DFT results

DFT-PBE run on Pb3Se2Te in C2/m, Bi substituting for Se, 1 in 10 finished: a-axis lattice constant = 7.835 angstrom, lattice parameter b = 13.46 angstrom, cell parameter along the c axis = 4.473 angstrom, ⟨dNN⟩ (dopant site, 6-fold coordination) = 3.211 angstrom, relative change in volume per atom = 0.794 %
DFT-PBEsol run on Cs2RbI3 in I4/mmm, neutral Rb-on-Cs antisite, 30-atom cell, from the pure elements finished: defect formation enthalpy ΔHf = 0.1 eV
DFT-PBEsol run on trigonal FeNiSe2 in P-3m1 (remark: without LO-TO splitting) finished: highest-frequency Γ mode without LO–TO splitting = 232 1/cm
DFT-PBE run on trigonal GeSi8C3 in P3m1 finished: electronic DOS in a window of about ±0.4 eV centered on the Fermi energy = 0.212 states/eV per atom
DFT-PBEsol run on hexagonal GaVC2 in P63mc, (11-20)-oriented surface, 5.0 Å thick film finished: ionization energy = 4.5 eV
DFT (LDA) run on cubic antiperovskite Ca3NBi finished: theoretical energy band gap = 0.3 eV
MACE-MPA-0 (machine-learned potential) run on FeAs2 in Pnnm, Rh substituting for Fe, 1 in 8 finished: substitution energy = -0.5 eV
DFT-PBEsol run on tetragonal Hf3Si2 in P4/mbm, (100)-oriented surface, 10.5 Å thick film finished: electronic DOS in a window of about ±0.2 eV centered on the Fermi energy = 0.866 states/eV per atom
DFT (LDA) run on orthorhombic Nb2CN in Pmm2 finished: electronic DOS in a window of about ±0.4 eV centered on the Fermi energy = 0.528 states/eV per atom
DFT-PBEsol run on tetragonal InTe in I4/mcm, (101)-oriented surface, 5.4 Å thick film finished: average nearest-neighbor distance ⟨dNN⟩ = 2.875 angstrom, extent of the slab's atomic coordinates along the surface normal = 3.520 angstrom, closest atom–atom distance = 2.789 angstrom
DFT-PBE run on half-Heusler MgPtSb in F-43m, (110)-oriented surface, 11.2 Å thick film finished: theoretical energy band gap = 0.0 eV
optB88-vdW run on hexagonal NbS2 in P63/mmc, V_S (q = 0) center, 24 atoms per supercell (remark: doubtful) finished: electronic DOS in a window of about ±0.4 eV centered on the Fermi energy = 0.560 states/eV per atom